r2SCAN+rVV10 run on SrNbO3(001)/wz-GaN(0001)/SrNbO3(001) heterostructure in short circuit with SrO electrode termination at both interfaces, film thickness 8 cation planes, cubic perovskite SrNbO3 electrodes strained to the film, sharp interfaces, single domain (remark: not checked against measurements; an electrode reconstructed) finished: perpendicular strain ε_⊥ at the centre of the film, measured from bulk with the same in-plane lattice = -0.4 %
r2SCAN+rVV10 run on (2×1)-reconstructed Si0.5Ge0.5(100) surface with each dimer atom terminated by one hydrogen atom, etch step (*Si)2Si(OH)2 + H2O(g) + H2O(g) → (*Si)Si(OH)3 + *SiH + H2O(g) (H2O breaking the Si-Si back bond, with a second H2O as the proton's relay; once the site has reacted with 1 H2O), silicon atom with starting bonds of 1.64 and 1.65 Å to oxygen and 2.36 and 2.36 Å to silicon, losing the 2.36 Å bond, 1.22 nm² simulation cell (remark: one random arrangement of the alloy) finished: μ_⊥(TS) − μ_⊥(initial surface) per cell, positive toward the vacuum = 0.26 e Å, dipole moment change Δμ_z per cell (z pointing out of the surface, after minus before the step, any volatile product removed) = -0.09 e Å
DFT-HSE06 run on interstitial O in amorphous InGaZnO4 of low density (5.53 g/cm³), at a site where it rests at charge 0 as a peroxide ion, with O bonded to Zn at 2.00 Å, In at 2.16 Å, and O bonded to Zn at 2.06 Å, Zn at 2.11 Å, In at 2.28 Å (remark: a learned potential made the glass; not checked against measurements, and a related check on crystals missed; a single hole may be bound too weakly; one site in one model) finished: (0/−) acceptor level below the conduction band = 0.50 eV, (0/−) acceptor level above the valence band = 2.07 eV
DFT-r2SCAN run on amorphous In-Ga-Zn oxide (In:Ga:Zn = 1:1:2), In atom (bonded to 4 O; 3.74 Å from the defect) at an O vacancy holding one H (charge +1; as H on metal; the missing O was bonded to 2 Ga and 1 Zn; nearest metals Ga at 1.8 Å, Zn at 2.2 Å, Ga at 2.9 Å, Zn at 3.1 Å and Zn at 3.2 Å) (remark: not checked against measurements; a learned potential made the glass; includes a lasting rearrangement of the glass; without the cell's charged background, about 0.2 eV higher per unit of positive charge; with the core hole its sign may differ) finished: initial-state ΔBE(In 1s) vs. the In mean in the defect-free film = 0.58 eV, In 1s binding energy shift in the initial-state approximation, relative to the same atom without the defect = 0.14 eV
DFT-r2SCAN run on monoclinic Ga2O3, defect pair of a Be dopant on a Ga site and a Fe dopant on a Ga site (Be_Ga–Fe_Ga), ground-state configuration in each charge state (remark: the supercell may bias an open shell's anisotropy; not checked against measurements) finished: biaxial strain coefficient of the formation energy, (001) plane, tensile strain positive, charge state q = 0 = 179 meV/%, strain coefficient of the formation energy for uniaxial stress along [100], tension positive, charge state q = 0 = 24 meV/%
rev-vdW-DF2 run on reaction acac* → CH3C(CH)O* + CH3CO* on Al/Ru-terminated RuAl(110), acac: acetylacetonate (remark: not checked against measurements) finished: ΔE of reaction with adsorbates at infinite separation = -0.35 eV
RPBE on r2SCAN geometries run on W-site Sb in amorphous Ta40W35Si25, avg. over sites (remark: not checked against measurements; a learned potential made the glass; only 1 site gave a value; sites were chosen for an easy hop of the host's atom) finished: binding energy to a neighboring W vacancy (positive = attractive) = 0.27 eV
RPBE//rev-vdW-DF2 run on H-abstraction step Mo((CH3)3CN)2(N(CH3)2)2* → Mo((CH3)3CN)2(CH3NCH2)(N(CH3)2)* + H* on Mo(110) with a CN precoverage of 4.6 per nm², supercell area of 1.75 nm² (remark: the surface itself rearranges; the layer rearranges into a higher form than its reference, and a lower one may exist; the clean surface's cell may differ in width) finished: E_TS(covered) − E_TS(clean), both relative to the gas phase = 3.17 eV
r2SCAN with HSE06 band edges run on B-Ta2O5, Sn dopant on a Ta site (Sn_Ta), dopant-favourable growth limit, (Δμ_Sn, Δμ_Ta) = (-3.41, -8.07) eV with respect to the elements (remark: not checked against measurements) finished: E_f(q = +1, E_F = E_VBM) = 1.90 eV
LAK on r2SCAN geometries run on amorphous In-Ga-Zn oxide (In:Ga:Zn = 1:4:1), O atom (bonded to 1 In and 2 Ga at 1.81 to 2.09 Å), defect-free, quenched sample 8 (remark: such values missed their lab check; a learned potential made the glass) finished: electric quadrupole coupling constant C_Q of the O-17 nucleus = 4.23 MHz
a mean-field microkinetic model on optB88-vdW//rev-vdW-DF2 (worse than guessing on published processes) run on thermal ALD of TiN on N/Ti-terminated TiN(100) from Ti(CH3)Cl3, then NH3, doses: 10 Pa for 2 s then 100 Pa for 10 s, with 5 s purges (remark: this model missed its lab check; the model lacks some of a nitride's states, so a lack of growth may be false; growth from the precursor alone may be false; the model has no sink for the precursor's carbon, so any that stays limits growth; self-limited growth) finished: net areal density of N atoms added per cycle at 400 °C = 1.4 atoms/nm², net areal density of Ti atoms added per cycle at 400 °C = 1.4 atoms/nm²
r2SCAN+rVV10 on rescaled rev-vdW-DF2 geometries run on Si-terminated (021) surface of C49-TiSi2 containing one Sn-on-Ti point defect at a depth of 1.0 Å, a < c < b axis convention, Sn leaves the site on relaxation (remark: the same calculation in rev-vdW-DF2 missed its lab check on pure metals; the real surface would probably be partly covered by its own adatoms; metastable, as the impurity lies lower away from the site) finished: E_sub (Sn replacing Ti, solid α-Sn and solid Ti references) = 2.45 eV
HISS + one-dimensional multiphonon theory with HSE06 coupling run on wurtzite ZnO [P63mc], Tc on Zn's site, net spin 3 μB at charge +2 and 4 μB at charge +1, in a metastable form at charge +2 (remark: the carrier changes its orbital on the way; from an extrapolated curve; such values missed their lab check badly, and real capture can be far faster) finished: hole capture cross-section σ_p at 300 K via direct multiphonon emission, defect charge q = +1 before capture = 3.1e-20 cm²
DFT-r2SCAN run on Cl on O's site in amorphous In-Ga-Zn oxide (In:Ga:Zn = 2:1:1), at an O site originally bonded to Zn at 1.99 Å, Zn at 2.02 Å, In at 2.15 Å, In at 2.17 Å (remark: a learned potential made the glass; not checked against measurements; one site in one model) finished: Fermi level, counted upwards from the conduction band minimum, at which the ion takes two electrons and parts into a neutral O vacancy and a distant ion (charge +1) = 0.36 eV
r2SCAN on HSE06 geometries run on 3C-SiC [F-43m], Ag dopant on a Si site (Ag_Si), 3C, charge state 0, S = 3/2, approximately T_d symmetry finished: sum of Ag atomic spin populations = 0.45 electrons, sum of C atomic spin populations = 2.38 electrons, sum of Si atomic spin populations = 0.17 electrons
r2SCAN on PBEsol geometries run on NiSi2 [Fm-3m], randomly distributed Al_Si substitutional defects, defect-to-lattice-site ratio 12.1:100, corresponding to 18% of the silicon positions finished: approx. Ni share of PDOS(E_F) = 67 %, approx. Si share of PDOS(E_F) = 30 %, approx. Al share of PDOS(E_F) = 3 %
DD-RSH-CAM run on AlGa3P4 [P-43m], Ir dopant on a Ga site (Ir_Ga), ordered alloy (remark: spin-orbit coupling matters here, and is left out; less sure for a partly filled d or f shell; a charge may not be stable; a lower state may be missing) finished: (2+/+) double donor level above the valence band = 0.25 eV, (2+/+) double donor level below the conduction band = 2.13 eV
DFT-r2SCAN run on amorphous In-Ga-Zn oxide (In:Ga:Zn = 2:3:1), O atom (bonded to 1 In and 2 Ga; 2.30 Å from the defect) at interstitial H (charge +1; as a hydroxyl; nearest metals Ga at 2.3 Å, Ga at 2.6 Å, In at 2.6 Å, In at 3.0 Å and Ga at 3.0 Å) (remark: such values missed their lab check; a learned potential made the glass) finished: electric quadrupole coupling constant C_Q of the O-17 nucleus = 5.85 MHz, EFG asymmetry parameter η = 0.31
HISS + one-dimensional multiphonon theory with HSE06 coupling run on alpha-Al2O3 [R-3c], C on O's site next to interstitial H, net spin 0 μB at charge +1 and 1 μB at charge 0 (remark: a lower electronic state was found; one vibration describes it poorly; from an extrapolated curve; other routes probably dominate; depends on where the coupling is taken; such values missed their lab check badly, and real capture can be far faster) finished: direct multiphonon electron capture cross-section at 300 K, charge state +1 = 8.8e-18 cm²
r2SCAN+rVV10 run on β-Si3N4(0001) with 6.0 NH2 and 6.0 NH per nm², band of the bend of NH bonded to two Si (2 modes per cell) at the reacting site before the step Mo(CO)6 → Mo(CO)5* + CO, 1.5 nm² cell (remark: not checked against measurements) finished: infrared intensity per cell for polarization perpendicular to the surface = 25 km/mol
DLPNO-CCSD(T)/CBS//B3LYP-D4 plus ωB97M-V/SMD solvation run on conversion of HOCl and SiH3(GeH3) to HCl and SiH2(OH)(GeH3) in an aqueous medium, purely implicit solvation in pure water, undissociated molecules at 1 M (remark: checked against only a few measurements) finished: reaction free energy at 25 °C = -328.5 kJ mol⁻¹
DFT-HSE06 run on monoclinic HfO2, defect pair of a C dopant on an O site and a S dopant on an O site (C_O–S_O), charge -1, spin 1/2, on the O site with 4 Hf at a mean 2.20 Å and the O site with 3 Hf at a mean 2.08 Å, about C1 symmetry, nucleus: S with 4 Hf at 2.37 to 3.02 Å, 1 C at 2.39 Å and 1 O at 2.70 Å, part of the defect, 2.39 Å from the atom with the most spin (remark: this charge is never the stable one) finished: net unpaired spin inside the atomic Voronoi polyhedron = 0.209 electrons, s contribution to the site's PAW-sphere spin magnetisation = 0.013 electrons, p-orbital spin population in the atom's PAW sphere = 0.117 electrons, d contribution to the site's PAW-sphere spin magnetisation = 0.013 electrons
DFT-r2SCAN run on W [Im-3m], Y at a substitutional site (Y_W) (remark: not checked against measurements) finished: heat of solution of Y from bulk yttrium = 2.33 eV
DFT-r2SCAN run on AlN, defect pair of a Si dopant on an Al site and a vacancy on the N sublattice (Si_Al–V_N), charge state 0, C_3v symmetry finished: ⟨d(Si–N)⟩ over 3 N neighbors of the defect Si = 1.833 angstrom, total spin magnetic moment = 0 μ_B
LAK on r2SCAN geometries run on amorphous Ga-Zn oxide (Ga:Zn = 1:5), Zn atom (bonded to 4 O; 1.55 Å from the defect) at an O vacancy (charge +2; the missing O was bonded to 4 Zn; nearest metals Zn at 1.6 Å, Zn at 1.9 Å, Zn at 2.2 Å, Zn at 2.5 Å and Zn at 3.1 Å) (remark: such values missed their lab check; a learned potential made the glass; includes a lasting rearrangement of the glass) finished: C_Q(⁶⁷Zn) = 37.6 MHz
DFT-r2SCAN run on amorphous indium-zinc oxide (1:3 In:Zn), Zn atom (bonded to 4 O; 3.53 Å from the defect) at an O vacancy (charge +2; the missing O was bonded to 1 In and 2 Zn; nearest metals Zn at 2.2 Å, In at 2.2 Å, Zn at 2.2 Å, Zn at 2.5 Å and Zn at 2.8 Å) (remark: such values missed their lab check; a learned potential made the glass) finished: C_Q(⁶⁷Zn) = -16.4 MHz, EFG asymmetry parameter η = 0.69
DFT-r2SCAN run on amorphous phase of In-Ga-Zn-O with 3:1:1 cation stoichiometry, In atom (bonded to 6 O; 3.85 Å from the defect) at an O vacancy (charge 0; the missing O was bonded to 2 In and 2 Zn; nearest metals Zn at 1.4 Å, Zn at 1.5 Å, In at 2.4 Å, In at 2.6 Å and Zn at 3.6 Å) (remark: not checked against measurements; a learned potential made the glass; with the core hole its sign may differ) finished: initial-state ΔBE(In 1s) vs. the In mean in the defect-free film = 0.02 eV, In 1s binding energy shift in the initial-state approximation, relative to the same atom without the defect = 0.09 eV
G₀W₀@r2SCAN + r2SCAN relaxation energies run on Al3GaP4 [P-43m], Au dopant on a Ga site (Au_Ga), ordered alloy (remark: spin-orbit coupling matters here, and is left out; less sure for a partly filled d or f shell; not converged with the cell's size; not checked against measurements) finished: (−/2−) double acceptor level above the valence band = 1.51 eV
DFT-r2SCAN run on single Ag interstitial in H-free a-SiOC containing 9% C, electron chemical potential at midgap (remark: not checked against measurements; the glass is a bond-switching model) finished: equilibrium charge state = 1 e
rev-vdW-DF2 run on bare Ir(111) surface, band of the symmetric Ga-C stretch of CH3 bonded to Ga (one mode per cell) at the reacting site after the step GaMe3 → GaMe2* + Me*, 1.0 nm² surface cell (remark: the product may have lower forms) finished: mean internuclear distance r of the bonds taking part in the stretch = 2.005 angstrom
optB88-vdW//rev-vdW-DF2 run on Si3H8 adsorbed on Co/Si-terminated CoSi(100) precovered with 1.3 iPr-amd per nm², 1.56 nm² cell, iPr-amd: N,N'-diisopropylacetamidinate (remark: the same calculation in rev-vdW-DF2 missed its lab check on clean surfaces; an adsorbate has partly split; an adsorbed state may be short-lived; it may split as it lands) finished: surface binding energy of the adsorbate, E_b (negative if bound) = -2.94 eV
r2SCAN+rVV10 run on N2H4 adsorbed on the clean Ti(0001) surface, not dissociated, surface concentration 0.84E14 cm-2 (remark: the slab's magnetism is unchecked; the slab's magnetism is probably much exaggerated; at best metastable, as a reacted form is lower in r2SCAN+rVV10; some Bader basins are ill defined) finished: net QTAIM charge of the adsorbate = -0.08 e